1. La$_{6}$InPbGe in P$\bar{6}$: PBEsol density of states N(E) averaged over approximately E$_{F}$ ± 0.4 eV 1.201 states/eV per atom, ΔE$_{mix}$ vs. P$\bar{6}$2m La$_{6}$InGe$_{2}$ and P$\bar{6}$2m La$_{6}$InPb$_{2}$ 2.173 meV atom⁻¹
2. TiSn$_{2}$PtSe$_{8}$ in P1: rev-vdW-DF2 density of states N(E) averaged over approximately E$_{F}$ ± 0.4 eV 0.359 states/eV per atom
3. Ti2Mn3Si in P63/mmc: HSE06 density of states N(E) averaged over approximately E$_{F}$ ± 0.4 eV 0.622 states/eV per atom
4. Y2NiAl8 in P4/mmm, neutral Al vacancy (site 3 of 3), 33-atom cell: r2SCAN density of states N(E) averaged over approximately E$_{F}$ ± 0.4 eV 0.296 states/eV per atom
5. BeNi$_{2}$Si in P4/mmm, neutral nickel-on-silicon antisite (Ni$_{Si}$), 32-atom cell: r2SCAN density of states N(E) averaged over approximately E$_{F}$ ± 0.4 eV 0.474 states/eV per atom
6. HfTiV$_{2}$Ge$_{2}$ in I4mm: HSE06 density of states N(E) averaged over approximately E$_{F}$ ± 0.4 eV 0.421 states/eV per atom
7. Fe$_{3}$Co$_{3}$Ni in P1, gallium-for-cobalt substitution (Ga$_{Co}$) (next to 4 Co, 6 Fe and 4 Ni), 1 in 12: r2SCAN density of states N(E) averaged over approximately E$_{F}$ ± 0.4 eV 0.602 states/eV per atom, degree of spin polarisation around E$_{F}$ -54.35 %, total magnetization of the cell 55.32 μB, maximum local spin moment 2.835 μB
8. HfNb4C3 in P63/mmc, N substituting for C (site 2 of 2), 5.56% N: PBEsol density of states N(E) averaged over approximately E$_{F}$ ± 0.4 eV 0.578 states/eV per atom
9. HfMoNi$_{6}$ in P$\bar{6}$m2: vdW-DF-cx density of states N(E) averaged over approximately E$_{F}$ ± 0.4 eV 0.727 states/eV per atom
10. In$_{3}$AlN$_{2}$As$_{2}$ in Pm: SOGGA density of states N(E) averaged over approximately E$_{F}$ ± 0.4 eV 0.079 states/eV per atom
11. SrCaCuGe$_{2}$Si in Fmmm: HSEsol density of states N(E) averaged over approximately E$_{F}$ ± 0.4 eV 0.152 states/eV per atom
12. Ti$_{4}$CoIr$_{3}$Ge$_{4}$ in Pm: PBEsol density of states N(E) averaged over approximately E$_{F}$ ± 0.4 eV 0.707 states/eV per atom, ΔE$_{mix}$ vs. Pnma TiIrGe and Pnma TiCoGe 4.610 meV atom⁻¹